Simulation summary

| compound | space group | system | method | remark | result | experimental value |
|---|---|---|---|---|---|---|
| perovskite CdCsF3 | - | - | PW91 | - | me* 0.41 m0 | - |
| ordered W0.5Mo0.5S2 | P-3m1 | +1% biaxial strain in the (0001) plane | PBE+D3(BJ) | - | volume 17.6 Å^3/atom | - |
| Mn2CoO3 | Immm | -1.6% biaxial strain in the (001) plane | DFT-LDA | - | average DOS within approximately ±0.2 eV of the Fermi level 0.598 states/eV per atom; spin polarization near EF 3.07 %; max. atomic spin moment ms 4.328 μ_B | - |
| Sn6In2AgAu | C2 | on the lattice of AuCuIn2Sn6 | GGA-PBE | - | theoretical electronic band gap 0.00 eV | - |
| InGaSbAs | P3m1 | - | PBE+SOC | - | average DOS within approximately ±0.2 eV of the Fermi level 0.100 states/eV per atom | - |
| AgAsSe2 | R-3m | - | GGA-PBEsol | - | average DOS within approximately ±0.2 eV of the Fermi level 0.167 states/eV per atom; ⟨vF⟩ 5.280 10⁵ m/s | - |
| SnIn3Ag3Sb | Pmm2 | - | PBE+SOC | - | theoretical electronic band gap 0.00 eV | - |
| FePt2Co | P4/mmm | on the lattice of CoNi2Fe | GGA-PBE | - | electronic DOS g(EF) 0.762 states/eV per atom; ⟨vF⟩ 3.929 10⁵ m/s; spin polarization near EF -3.58 %; max. atomic spin moment ms 2.662 μ_B | - |
| ordered Al0.625Ga0.375 | C2/m | - | PET-OMAD-S (machine-learned potential) | doubtful | lowest zone-centre optic mode frequency (negative when imaginary) 65.23 1/cm | - |
| BaCd2P2 | P-3m1 | -0.8% biaxial strain in the (0001) plane | PET-OMat-S (machine-learned potential) | - | volume 26.0 Å^3/atom | - |
| VGe3 | Pm-3n | - | GGA-PBE | - | magnetic moment 0.41 μ_B/atom | - |
| anatase-type ZrO2 | - | - | HSE06@PBE | - | theoretical electronic band gap 5.85 eV | ZrO2 (phase not stated): band gap 5.8 eV (indirect) |
| PtZrS2Se2 | - | ultrathin sheet, -0.75% biaxial strain in its plane | GFN1-xTB (tight binding) | doubtful: the cells may differ in a second way, such as a distortion that only some of them made, so their differences needn't come from the stated change | lowest zone-centre optic mode frequency (negative when imaginary) 50.79 1/cm | - |
| SnO | - | ultrathin sheet, +4.8% uniaxial strain along a shortest lattice vector | HSEsol | - | electron affinity χ 2.23 eV | - |
| Bi2Na2S3Se | Imm2 | - | PET-OMat-S (machine-learned potential) | - | enthalpy of formation -0.70 eV atom⁻¹ | - |
| rutile SnO2 | - | - | GGA-PBEsol | - | me* 0.16 m0 | electron mass 0.24 m_e (rutile) |